{"formula": "Y3C2Sb", "sg": "P63/mmc", "xc": "r2SCAN", "states at the Fermi level per eV per atom of its element (Y 4d)": 0.34, "states at the Fermi level per eV per atom of its element (C 2p)": 0.80, "states at the Fermi level per eV per atom of its element (Sb 5s)": 0.023, "states at the Fermi level per eV per atom of its element (Sb 5p)": 0.50}
{"formula": "Ca2ScRh5Ge2", "sg": "P4/mbm", "xc": "r2SCAN", "states at the Fermi level per eV per atom of its element (Ca 3d)": 0.16, "states at the Fermi level per eV per atom of its element (Sc 3d)": 0.29, "states at the Fermi level per eV per atom of its element (Rh 4d)": 0.31, "states at the Fermi level per eV per atom of its element (Ge 4s)": 0.040, "states at the Fermi level per eV per atom of its element (Ge 4p)": 0.26}
{"formula": "Mn2PdCuN", "sg": "P4/mmm", "xc": "r2SCAN", "states at the Fermi level per eV per atom of its element (Mn 3d)": 0.36, "states at the Fermi level per eV per atom of its element (Pd 4d)": 0.095, "states at the Fermi level per eV per atom of its element (Cu 3d)": 0.10, "states at the Fermi level per eV per atom of its element (N 2p)": 0.038}
{"formula": "Sr2La2MgRu3O12", "sg": "P1", "xc": "r2SCAN", "states at the Fermi level per eV per atom of its element (Sr 4d)": 0.007, "states at the Fermi level per eV per atom of its element (La 5d)": 0.014, "states at the Fermi level per eV per atom of its element (La 4f)": 0.005, "states at the Fermi level per eV per atom of its element (Ru 4d)": 0.25, "states at the Fermi level per eV per atom of its element (O 2p)": 0.027}
{"formula": "HfNbAu6", "sg": "C2/m", "xc": "r2SCAN", "states at the Fermi level per eV per atom of its element (Hf 5d)": 1.07, "states at the Fermi level per eV per atom of its element (Nb 4d)": 1.69, "states at the Fermi level per eV per atom of its element (Au 5d)": 0.11}
{"formula": "FeCo2Ir", "sg": "P4/mmm", "xc": "r2SCAN", "states at the Fermi level per eV per atom of its element (Fe 3d)": 0.65, "states at the Fermi level per eV per atom of its element (Co 3d)": 0.53, "states at the Fermi level per eV per atom of its element (Ir 5d)": 0.65}
{"formula": "LaTi2Ni2", "sg": "I4/mmm", "xc": "r2SCAN", "states at the Fermi level per eV per atom of its element (La 5d)": 0.98, "states at the Fermi level per eV per atom of its element (La 4f)": 0.083, "states at the Fermi level per eV per atom of its element (Ti 3d)": 0.80, "states at the Fermi level per eV per atom of its element (Ni 3d)": 0.32}
{"formula": "Sr2Cu3Ga", "sg": "Fmmm", "xc": "r2SCAN", "states at the Fermi level per eV per atom of its element (Sr 4d)": 0.53, "states at the Fermi level per eV per atom of its element (Cu 3d)": 0.10, "states at the Fermi level per eV per atom of its element (Ga 4s)": 0.052, "states at the Fermi level per eV per atom of its element (Ga 4p)": 1.34}